rutile SnO2 (P42/mnm), F on O's site next to N on O's site, charge 0, atom: Sn with 1 N at 2.00 Å, 4 O at 2.03 to 2.08 Å and 1 F at 2.27 Å, 2.0 Å from the defect by r2SCAN => Sn Bader charge q (ground state) 2.48 e, Bader charge difference Δq of Sn (defective minus pristine crystal) -0.10 e